First-principles data

H2S adsorbed on α-cristobalite SiO2(101) with 4.9 NH2 per nm², coverage 0.61 per nm², intact | r2SCAN+rVV10 (remark: not checked against measurements; the surface is metastable, as it has a lower form) | adsorption energy (negative if bound) -0.46 eV
amorphous InGaZnO4 of low density (5.24 g/cm³), Ga atom (bonded to 4 O at 1.84 to 1.89 Å), defect-free, quenched sample 1 | r2SCAN with semicore states (remark: such values missed their lab check; a learned potential made the glass) | quadrupole coupling C_Q of ⁷¹Ga 13.4 MHz
polar o-phase (Pca21) HfO2 (001) film with 6 layers of metal ions and vacuum on both sides, polar axis c, with 4 H2O taken up on each face per 26 Å² cell, faces named by its polarization as cut | HSE06 on r2SCAN+rVV10 geometries (remark: not checked against measurements; the film left that phase as it relaxed, and what it became depends on the search; some molecules are loosely bound and turn easily; sensitive to the arrangement of H) | vacuum level at the polarization's positive face minus that at its negative face -0.63 eV
Si(111) capped by a monolayer of H, one on each topmost Si, etch step (*Si)3SiH + H(g) → (*Si)2SiH2 + *Si• (H• breaking the Si-Si back bond), 1.15 nm² cell | RPBE//r2SCAN+rVV10 (remark: not checked against measurements) | reaction energy (from the separated reactants to the product) -0.67 eV